formula, symmetry, functional, remark, highest-frequency Γ mode without LO–TO splitting [cm^-1]
MnFe₂Co, P4mm, PBEsol, without LO-TO splitting, 307
K₆Cl₅Br, P2/m, MACE-MPA-0 (machine-learned potential), without LO-TO splitting, 181
PtNiZn₂, Pmmm, PET-OMat-S (machine-learned potential), without LO-TO splitting, 220
Mg₁₀CdPb, P6̄2m, PBEsol, without LO-TO splitting, 250
divanadium nitride, I4₁/amd, PET-MAD-S 1.6 (machine-learned potential), without LO-TO splitting, 727
Fe₄B₃, C2/c, PET-OMat-S (machine-learned potential), without LO-TO splitting, 745
Fe₃CoPdNi, Amm2, EAM (force field), without LO-TO splitting, 269
Mo3Ag2, C2/m, PET-OMAD-S (machine-learned potential), without LO-TO splitting, 215
Bi₄PO₄Cl, C2/m, PBE, without LO-TO splitting, 465
ordered Hf₀.₅Zr₀.₅N, P6̄m2, PBEsol, without LO-TO splitting, 656
Na₄MgTe₂Cl₂, I4/mmm, LDA, without LO-TO splitting, 309
RbLaCl₄, R3̄m, PBE+D3(BJ), without LO-TO splitting, 244